Calculated properties

Calculations on a-Sb35Se65 (at.%) with r2SCAN+rVV10 yield a mean Born charge (Sb) of 3.05 e and a mean Born charge (Se) of -1.65 e.
With r2SCAN+rVV10, we obtain for amorphous Sb26Se74 a mean Born charge (Sb) of 2.78 e and a mean Born charge (Se) of -0.98 e.